Calculations on Al₃NPAs [P3m1, no. 156] with SevenNet-l3i5 (machine-learned potential) yield a volume of 18 Å³ per atom.